Crystal & Space group & Case & Method & Result \\
\hline
Co₃Rh & Cmmm & - & DFT-PBE & largest Rh–ligand distance in the first coordination shell 2.592 Å \\
Co₂Rh & C2/m & uniaxial strain ∥ [010]: -3% & DFT-PBEsol & largest Rh–ligand distance in the first coordination shell 2.625 Å; average lateral strain 0.923 % \\
RhRu₂ & Cmcm & (100) biaxial strain, ε = -2% & DFT-r2SCAN & largest Rh–ligand distance in the first coordination shell 2.738 Å; relative change in the (100) interplanar spacing 1.492 % \\
Cu₃Rh & Cmmm & - & DFT-PBEsol & largest Rh–ligand distance in the first coordination shell 2.604 Å \\